Within GGA-PBEsol, Zr migration by the vacancy mechanism in rutile GeO2 (P42/mnm) (path: the lowest for long-range travel along one line, on Ge's site, paired with a vacancy of Ge, charge -4) (remark: not checked against measurements) is found to have a migration energy ΔE_m of 3.01 eV.
a 5-atom Pd cluster on bare wurtzite ZnO(10-10) (unreacted with the surface) was studied in rev-vdW-DF2 (remark: the same calculation in r2SCAN+rVV10 missed its lab check; the flat form isn't level), where its E_upright/heaped − E_flat equals -0.04 eV.
Within r2SCAN+rVV10, a single W adatom on two layers of pseudomorphic Ta on Mo(110) (remark: the added element's arrangement is assumed) is found to have a shortest interatomic distance to Ta at the top of the lowest hopping barrier of 2.44 Å, a height h at the TS of the most favorable hop, above the top atom of the clean surface of 1.85 Å, a q_Bader(TS), lowest-barrier hop of -0.50 e and an absolute Hirshfeld spin moment of the adatom at the saddle point of the easiest hop of 0.00 μ_B.
Within HSE, the point defect Nb_Al in InAl₃As₄ (indium aluminum arsenide) (P-43m) (alloy with ordered site occupancies) is found to have a nearest-neighbour Nb–As distance, charge state -1 of 2.57 Å and a Nb off-site displacement, q = -1 of 0.02 Å.